Simulation summary

1. SrCa4O5 (C2/m, no. 12): r2SCAN0 formation energy -3.14 eV per atom
2. Li2SrSiTe4 (I-42m): AMSET without the carriers' screening of phonons (r2SCAN's bands fitted to HSE06's, with spin-orbit coupling) mobility of holes at 600 K by AMSET 15 cm²/(V s), peak power factor with holes at 600 K by AMSET 3.3 μW/(cm K²), Seebeck coefficient with 10¹⁹ holes per cm³ at 600 K by AMSET 302 μV/K, peak figure of merit with holes at 600 K for an assumed lattice 0.17, mobility of holes at 600 K by AMSET along the second-best axis 18 cm²/(V s), rate at which polar phonons scatter holes in the pure crystal at 600 K 212.3 per ps